crystal  symmetry  case  theory  remark  surface energy [J/m²]  experiment
Cu2Ga2SeS3  C2  (20-1) surface plane  DFT (r2SCAN)  -  0.5  -
wurtzite-stannite copper zinc germanium sulfide  -  (010) surface plane  r2SCAN+rVV10  -  0.4  -
Ag2GeTe2S  Cmc2_1  (110) surface plane  DFT (r2SCAN)  -  0.2  -
Sr2Pt3In4  P-62m  (11-20) surface plane  DFT (r2SCAN)  -  0.9  -
AgAsSe2  R-3m  (01-12) surface  DFT (r2SCAN)  perhaps lowered by a distortion  0.2  -
Ta4Ga2N  Pbam  (120) surface plane  r2SCAN+rVV10  -  2.8  -
ThWSi2  Pnma  (112) surface  r2SCAN+rVV10  -  1.8  -
lanthanum antimonide (LaSb)  P4/mmm  (102) surface plane  r2SCAN+rVV10  -  0.8  -
V2WMo  Fm-3m  (110) surface  DFT (r2SCAN)  -  3.0  -
MgAl2O4  P4122  (110) surface  DFT (r2SCAN)  may be polar  2.8  MgAl2O4 (spinel, Fd-3m): mean surface energy 1.8 J/m² (surface enthalpy, average over faces, derived indirectly, oxide melt solution calorimetry)
Ba2AlGe2  C2/m  (10-1) surface plane  DFT (r2SCAN)  -  0.5  -
Ba3Sn2  R-3  (10-11) surface plane  DFT (r2SCAN)  -  0.5  -
TbSnGe  Cmcm  (010) surface plane  r2SCAN+rVV10  -  1.0  -
CeB4  P4/mbm  (201) surface  DFT (r2SCAN)  -  2.1  -
Hf2Ti3Si4  P4_12_12  (210) surface plane  DFT (r2SCAN)  -  2.3  -
Mg2HgS3  Fdd2  (132) surface plane  DFT (LDA)  -  0.6  -